Q: What does PBEsol ΔSCF on r²SCAN+rVV10 geometries give for a surface Al atom (bonded to 4 O, and to C of the adsorbate; 1.6 Å below the adsorbate-free surface's top heavy atom) beside intact adsorbed MgCp2 on amorphous Al2O3 with 7.2 OH per nm² (coverage 0.90 per nm²) (remark: its lab check passed, but had no case like this; one small patch, and a learned potential made the glass; the surface is metastable, as it has a lower form; partly dissociated, with a bond stretched by over 18%; its calibration, in a metal, may not carry over; a bond of the surface opens)?
A: The binding energy E$_{b}$ of the aluminum 2p3/2 level with respect to the vacuum level of the surface without adsorbates (calibrated to one measured line) is 79.08 eV.